Mo(110), with half a layer of O in threefold hollows (2×1), Si atom (bonded to 3 H and N) of intact adsorbed SiH3(NMe2), coverage 0.89 per nm² by r2SCAN ΔSCF on r2SCAN+rVV10 geometries (remark: its lab check passed, but had no case like this; at best metastable, as a reacted form is lower) => Si 2p3/2 BE (vs. E_F, one-point calibration to experiment) 100.74 eV
Si0.5Ge0.5(100)(2×1) surface with one hydrogen atom bonded to each end of every dimer, surface Si atom (bonded to 3 Ge, and to N of the adsorbate; level with the adsorbate-free surface's top heavy atom) beside reacted NH (turned into NH2 (with H from the slab, on Si)), surface concentration Γ = 0.82 nm⁻² by HSE06 ΔSCF on r2SCAN+rVV10 geometries (remark: one random arrangement of the alloy; other products may be lower) => Si 2p3/2 binding energy (referenced to the vacuum level of the adsorbate-free surface, calibrated to one measured line) 104.61 eV, ΔBE(Si 2p3/2) vs. the substrate peak 0.61 eV
bare Si(100), with buckled dimers (p(2×2)), surface Si atom (bonded to 3 Si, and to Mo of the adsorbate; 0.2 Å below the adsorbate-free surface's top heavy atom; one of 2 alike) beside reacted MoCl5 (split into Cl3Mo (on Si) and 2 × Cl (on Si)), coverage 0.85 per nm² by HSE06 ΔSCF on r2SCAN+rVV10 geometries (remark: its lab check passed, but had no case like this; other products may be lower) => Si 2p3/2 binding energy (referenced to the vacuum level of the adsorbate-free surface, calibrated to one measured line) 103.99 eV, ΔBE(Si 2p3/2) vs. the substrate peak -0.30 eV
clean (0001) surface of β-Si3N4, surface Si atom (bonded to 3 N, and to I of the adsorbate; 0.4 Å below the adsorbate-free surface's top heavy atom; one of 2 alike) beside intact adsorbed SiH2I2, surface concentration Γ = 0.67 nm⁻² by HSE06 ΔSCF on r2SCAN+rVV10 geometries (remark: its lab check passed, but had no case like this; the surface is metastable, as it has a lower form; at best metastable, as a reacted form is lower) => Si 2p3/2 binding energy (referenced to the vacuum level of the adsorbate-free surface, calibrated to one measured line) 107.00 eV, ΔBE(Si 2p3/2) vs. the substrate peak 0.19 eV